Crystal, Case, Theory, Remark, Result
the reaction MoO2Cl2* → MoOCl2* + O* on Mo(110) precovered with 7.1 NH per nm², 1.12 nm² cell, RPBE//rev-vdW-DF2, "the layer has a lower arrangement that the search missed; the layer rearranges into a higher form than its reference, and a lower one may exist; the search may have missed a lower arrangement of the layer", "transition-state energy relative to the gas-phase reactant -1.72 eV; change in transition-state energy from the clean surface, with both energies relative to the gas 1.08 eV"
the reaction HCN* → CH* + N* on Ru(0001) precovered with 9.8 CH per nm², 1.02 nm² cell, optB88-vdW//rev-vdW-DF2, the same calculation in rev-vdW-DF2 missed its lab check on clean surfaces' barriers; any barrier to entering the layer is left out, transition-state energy relative to the gas-phase reactant -0.41 eV
the reaction cyclo[CH(CH2CH3)CH2CH2CH2CH2]* → cyclo[C(CH2CH3)CH2CH2CH2CH2]* + H* on Rh(211), -, RPBE//rev-vdW-DF2, -, transition-state energy relative to the gas-phase reactant 1.20 eV
the reaction SiClF3* → SiClF2* + F* on Si-terminated tetragonal MoSi2(112), -, RPBE//rev-vdW-DF2, "only an estimate, as no saddle converged", transition-state energy relative to the gas-phase reactant 1.14 eV